r2SCAN run on monoclinic Lu6O3N2 (C2/m), ε_biax = +1.5% in the (100) plane finished: average DOS within approximately ±0.4 eV of the Fermi level = 0.337 states/eV per atom, average in-plane stress (tensile positive) = 4.489 GPa
SCAN+rVV10 run on monoclinic MoSn3S4Se4 (Pm) finished: average DOS within approximately ±0.4 eV of the Fermi level = 0.263 states/eV per atom
r2SCAN+rVV10 run on monoclinic ZrTaSn2Se8 (P2/m) finished: average DOS within approximately ±0.4 eV of the Fermi level = 0.229 states/eV per atom
PBEsol run on orthorhombic La2BiTe (Cmme), ε_biax = +1.5% in the (001) plane finished: average DOS within approximately ±0.4 eV of the Fermi level = 0.538 states/eV per atom, elastic strain energy = 4.643 meV per atom, average in-plane stress (tensile positive) = 1.423 GPa